Simulation summary

We ran PET-OMat-S (machine-learned potential) on Nb₅Ru [No. 123] and found that its atomic volume is 17.5 Å³ per atom.
We ran r²SCAN on D023 Pd₃In (+1% [001] uniaxial strain) and found that its N(E) within ~0.2 eV of E_F is 0.320 states/eV per atom, its strain energy is 0.374 meV/atom and its uniaxial stress σ (positive in tension) is 0.706 GPa.
When Ga₄P₃N [No. 186] is calculated with GGA-PBEsol, the lattice thermal conductivity (κ_xx + κ_yy + κ_zz)/3 at 300 K is 63.47 W/(m·K), the κ_lat ⊥ c at 300 K is 59.90 W/(m·K), the lattice contribution to the c-axis thermal conductivity at 300 K is 70.61 W/(m·K) and the average lattice thermal conductivity of the isotopically pure crystal at 300 K is 66.87 W/(m·K).
When HfTiAg [No. 129] is calculated with LDA, the theoretical band gap E_g is 0.00 eV.
We ran TASK on HfSn₂S₂Se₄ [No. 156] and found that its m_h* (harmonic average over directions) is 0.342 m₀.
When Mg₂HgZn₃S₆ [No. 156] is calculated with TASK, the CBM effective mass is 0.34 m₀.
When Si₂Se [No. 11] is calculated with r2SCAN+rVV10, the atomic volume is 22.8 Å³ per atom.
We ran PET-MAD-S 1.6 (machine-learned potential) on ordered Zr₂Se₀.₅S₀.₅ [No. 12] and found that its atomic volume is 21.3 Å³ per atom.
We ran r²SCAN on ordered Sr₀.₅Ca₁.₅Si₀.₅Ge₀.₅O₄ [No. 5] and found that its formation energy from the elements is -3.02 eV per atom.
When Cd₂HgSSe₂ [No. 156] is calculated with LDA, the formation energy from the elements is -0.45 eV per atom.
When Ta₆AgPd₃ [No. 38] (keeping the Ta₆AgAu₃ lattice) is calculated with r²SCAN, the mean nearest-neighbour (NN) spacing is 2.791 Å and the mean distance d_avg of the 14 nearest atoms from the Pd site is 3.010 Å.
When CuIn₄Sb₄S [No. 160] is calculated with r²SCAN (remark: without LO-TO splitting), the maximum zone-center phonon frequency (no LO-TO splitting) is 307 1/cm.